Simulation summary

RPBE on rescaled r2SCAN geometries predicts that one additional N atom incorporated in an amorphous TaN matrix (in one cell, at the most stable site, with nearby atoms Ta 2.07, Ta 2.08, Ta 2.10, Ta 2.16, Ta 2.23 Å away, without zero-point energy) (remark: not checked against measurements; a learned potential made the glass) has a ΔE_sol per atom from N2(g) at the lowest-energy site of -1.38 eV.
r2SCAN ΔSCF on r2SCAN+rVV10 geometries predicts that a Hf atom (in Cl2Hf; bonded to 2 Cl, and to 3 Si of the surface) of reacted HfCl4 (split into Cl2Hf (on Si) and 2 × Cl (on Si)) on clean (100) surface of silicon with p(2×2) ordering of buckled dimers (surface concentration Γ = 0.85 nm⁻²) (remark: not checked against measurements; other products may be lower; less sure, as electrons probably drifted into a level that the hole pulls down; less sure for a transition metal in a compound) has a XPS chemical shift of Hf 4f7/2 vs. Hf bonded to 4 Cl in HfCl4(g) of -3.25 eV and a final-state effect on the Hf 4f7/2 core-electron binding energy shift from Hf bonded to 4 Cl in gaseous HfCl4 of -2.55 eV.
GGA-PBEsol predicts that rutile TiO2 codoped with 1 Al_Ti and 1 F_O per 16 f.u. (energetically preferred among the configurations studied, no residual stress, space group No. 8 (Cm), a ≤ b (ideal rutile host axes), monodomain at 0 K with strain held fixed) (remark: the same calculation in r2SCAN+rVV10 missed its lab check; seems to include a switch that may be irreversible; the cell is polar, so this may be a frozen ferroelectric's response; undoped rutile TiO2 comes out much too soft) has a c-axis relative permittivity between −1 and +1 MV/cm of 282, an induced polarization P_ind at E = 1 MV/cm (along c, stiffer polarity) of 18.99 μC/cm2, an energy storage density at 1 MV/cm in the stiffer direction along the c axis of 7.73 J/cm³, a ΔPc at 1 MV/cm (E ∥ c, softer sense) of 30.78 μC/cm2 and an ESD at 1 MV/cm (along c, softer polarity) of 9.22 J/cm³.
ωB97M-V//ωB97X-D3(BJ) predicts that the gas-phase electron-impact dissociative ionization Ni(CO) + e⁻ → Ni⁺ + CO + 2e⁻ (remark: not checked against measurements; unsure, as CCSD(T) disagrees) has a minimum energy thermochemically required for the reaction at 0 K of 8.79 eV.
r2SCAN+rVV10 predicts that substitutional Bi on the Se site in freestanding 1T-PtSe2 monolayer (remark: not checked against measurements) has an E_f^0 referenced to solid bismuth and solid selenium of 1.20 eV.
DFT-LDA gives antipolar orthorhombic Hf0.5Zr0.5O2 (Pbca) with 12.5 cat.% La, 6.25 cat.% Si and charge-compensating oxygen vacancies (3.12% of O sites) (zero stress, one Hf13Zr13La4Si2O62 special quasirandom structure (SQS)) (remark: not checked against measurements) a smallest of the three pseudocubic lattice parameters of 5.026 angstrom, a middle pseudocubic lattice parameter of 5.094 angstrom and a maximum pseudocubic lattice parameter of 5.240 angstrom.
optB88-vdW//rev-vdW-DF2 gives the reaction Ru(acac)2(CO)2* → Ru(CH3C(O)CHC(CH2)O)(acac)(CO)2* + H* on Ru(0001) precovered with 13.2 Al per nm² (1.59 nm² cell, acac: acetylacetonate) (remark: the same calculation in rev-vdW-DF2 missed its lab check on clean surfaces' barriers; the surface itself rearranges; the search may have missed a lower arrangement of the layer; it binds differently on the clean surface) a ΔEa,app (covered − clean), with gas-phase reference states of 0.46 eV.
ωB97M-V//PBE0-D3(BJ) gives the gas-phase reaction Pd(CO)3 → Pd(CO)2 + CO (remark: not checked against measurements) a bond dissociation enthalpy, ΔH_298 of 62.2 kJ/mol, a ΔG (298 K, 1 bar) of 20 kJ/mol, a ΔG (500 K, 1 bar) of -10 kJ/mol and a ΔG (700 K, 1 bar) of -40 kJ/mol.
r2SCAN+rVV10 gives one triplet O2 molecule in a-SiC:H (42 at.% H, Si40C44H60) (most stable site in a single supercell, center 2.92 Å from the nearest unperturbed host atom, shortest guest–host distance d(O–H) = 2.63 Å, static) (remark: the glass is a bond-switching model; the search can miss sites where the gas takes an electron or reacts) an overall charge on the molecule by Bader partitioning of -0.03 e, a fraction of the free-molecule spin retained on the molecule of 0.99, a bond distance within the molecule of 1.226 angstrom, a largest shift in position of a host atom of 0.04 angstrom and a deformation energy of the glass of 0.00 eV.
scalar-relativistic r2SCAN gives an isolated neutral Be–Sb atom pair (lowest-energy state found, separate α and β spatial orbitals) a total spin squared ⟨S²⟩ at an interatomic distance of 1.5 Å of 0.76, a total spin squared ⟨S²⟩ at an interatomic distance of 1.6 Å of 0.76, a total spin squared ⟨S²⟩ at an interatomic distance of 1.8 Å of 0.76, a total spin squared ⟨S²⟩ at an interatomic distance of 2 Å of 0.77 and a total spin squared ⟨S²⟩ at an interatomic distance of 2.2 Å of 3.76.
rev-vdW-DF2//r2SCAN+rVV10 predicts that the reaction Si-H* + RuO4 → Si-(RuO4·H)* on H-terminated 4H-SiC(0001) (one H per surface Si atom) (0.98 nm² supercell) (remark: r2SCAN+rVV10 missed its lab check on barriers; on the hexagonally stacked one of this polytype's two terraces) has a ΔE‡ (from the adsorbed state) of 0.45 eV and a transition-state level, with the zero of energy at the separated reactants of 0.22 eV.
r2SCAN ΔSCF on r2SCAN+rVV10 geometries predicts that a Cl atom (in ClMoO2; bonded to Mo, and to Hf of the surface) of reacted MoO2Cl2 (split into ClMoO2 (on Hf and O) and Cl (on Hf)) on bare, unpassivated (001) surface of the monoclinic polymorph of HfO2 (surface concentration Γ = 0.95 nm⁻²) (remark: its lab check passed, but had no case like this; the surface is metastable, as it has a lower form; other products may be lower) has a binding energy Eb of the chlorine 2p3/2 level with respect to the vacuum level of the surface without adsorbates (calibrated to one measured line) of 203.88 eV.
ωB97M-V//PBE0-D3(BJ) gives the gas-phase reaction Mg(acnac)2 → Mg(acnac) + acnac (acnac: 4-methylamino-3-penten-2-onato) (remark: not checked against measurements) a bond dissociation enthalpy, ΔH_298 of 500.3 kJ/mol, a ΔG (298 K, 1 bar) of 437 kJ/mol, a ΔG (500 K, 1 bar) of 393 kJ/mol and a ΔG (700 K, 1 bar) of 349 kJ/mol.
HSE06 hybrid DFT gives a Zn vacancy decorated with 2 H near the a-HfO2/a-InGaZn4O7 heterointerface (at a depth of 2.2 Å in amorphous InGaZn4O7 from interface 1) (remark: one site in one model; the defect moves or rebonds away from this site; includes a wider rearrangement of the stack; the passivant doesn't stay bonded at the defect; not checked against measurements) an energy of reaction for passivation, atoms referenced to H2 molecules, Fermi energy at midgap of a-InGaZn4O7 (negative = exothermic) of -4.73 eV.
optB88-vdW//rev-vdW-DF2 predicts that TiF2(ads) → TiF(ads) + F(ads) on Al-terminated γ-TiAl(110) (remark: this method puts whole depositions too far uphill) has an energy change of the surface reaction, each species adsorbed on its own of 0.85 eV.
LC-ωPBE-D3(BJ)/SMD//B3LYP-D4 with no outer waters predicts that the aqueous conversion of [Mn(HO2)3(H2O)3]⁻ (distorted octahedral, sextet, ligand bound by 2 O and 1 OH, protonated at O ×2 and coordinated O) to [Mn(HO2)2(H2O2)(OH)(H2O)]⁻ (trigonal bipyramidal, sextet, ligand bound by 2 O and 1 OH, protonated at O ×3 and coordinated O) (balanced by liquid water; ligand, in any protonation state: peroxide) (remark: not checked against measurements) has a Gibbs energy change under standard-state conditions at 25 °C of -17.8 kJ/mol.
harmonic transition-state theory on rev-vdW-DF2 gives the surface reaction C5* (ring) → CCCCC* on Rh(211) (ring-C5: a ring of bare carbon atoms) (remark: this method missed its lab check on barriers; the surface itself rearranges) a log10 kf(200 °C) in s⁻¹ of 8.5, a log10 kf(300 °C) in s⁻¹ of 9.3 and a log10 kf(400 °C) in s⁻¹ of 10.0.
r2SCAN+rVV10 gives a wurtzite Al0.75Sc0.25N(0001) capacitor with short-circuited Mo(110) electrodes (bcc molybdenum constrained to the film's in-plane cell, ordered alloy 8 cationic layers thick with minority cations along zigzag chains, one domain, sharp interfaces) (remark: the same calculation in HSE06 missed its lab check; the electrode is strained by up to 6.3%) a Schottky barrier for electrons ΦBn (P away from the contact) of 1.44 eV, an electron Schottky barrier height with polarization pointing toward the interface of 2.25 eV, a hole Schottky barrier height with polarization pointing away from the interface of 2.76 eV and a hole Schottky barrier height with polarization pointing toward the interface of 1.95 eV.
ωB97M-V//ωB97X-D3(BJ) predicts that the gas-phase reaction MoO2Br2 + B(OH)(OSiH3)2 → MoO2(OB(OSiH3)2)Br + HBr (second reactant: a molecular model of boron's hydroxyl; surface modeled: silica) (remark: not checked against measurements; another of the model's groups binds in the highest saddle, which may lie too low) has a 298 K activation enthalpy for the singlet channel measured from the separated-reactant asymptote of 52.2 kJ/mol.
r2SCAN+rVV10 predicts that ZrO2 with the monoclinic P21/c structure, Be acceptors on 6.25% of the cation sublattice, O-site vacancies (3.12%) providing charge compensation (zero stress, one Zr30Be2O62 special quasirandom structure (SQS)) has an average AIM (Bader) charge of Be of 1.76 e, an average AIM (Bader) charge of Zr of 2.68 e and an average AIM (Bader) charge of O of -1.35 e.
binary-encounter-Bethe (BEB) theory on Hartree-Fock orbitals with an ωB97M-V threshold gives gaseous BH3(py) (name: trihydrido(pyridine)boron) (remark: not checked against measurements) a maximum total ionisation cross section by electron impact of 14.6 Å² and a position of the maximum in the electron ionisation cross-section of 74 eV.
r2SCAN on PBEsol geometries gives oxygen atoms randomly occupying carbon lattice sites in WC (P-6m2) (concentration 12% on the carbon sublattice, 5.9 per 100 sites overall) a Fermi-level DOS per atom of 0.22 states/(eV atom).
scalar-relativistic LDA predicts that an isolated neutral Rb–W atom pair (lowest state found, E(AB) − E(A) − E(B)) (remark: not checked against measurements) has a V(r = 0.8 Å) of 567.9 eV, a V(r = 0.9 Å) of 352.3 eV and a V(r = 1 Å) of 222.4 eV.
transition-state theory on ωB97M-V//r2SCAN+rVV10 gives dichlorobis(cyclopentadienyl)hafnium adsorbed on hydroxylated m-ZrO2(-111), bridging OH coverage 4.5 nm⁻² (1.33 nm² supercell) (remark: not checked against measurements; includes a rearrangement of the surface) a molecular desorption activation energy from the local Arrhenius slope at 250 °C of 1.66 eV, a log10 of the rate coefficient for molecular desorption in s⁻¹ at 150 °C of -1.6, a log10 of the rate coefficient for molecular desorption in s⁻¹ at 250 °C of 2.2, a log10 of the rate coefficient for molecular desorption in s⁻¹ at 350 °C of 4.8 and a log10 of the rate coefficient for molecular desorption in s⁻¹ at 450 °C of 6.6.